{"formula": "orthorhombic TlSiF₅", "sg": "Imm2", "xc": "r2SCAN+SOC", "valence spin splitting [meV]": 0.00, "conduction spin splitting [meV]": 0.00}
{"formula": "tetragonal Y₂Hf₂O₅Se₂", "sg": "I4/mmm", "xc": "r2SCAN+SOC", "valence spin splitting [meV]": 0.00, "valence spin splitting coefficient α [eV Å]": 0.00, "conduction spin splitting [meV]": 0.00, "conduction spin splitting coefficient α [eV Å]": 0.00}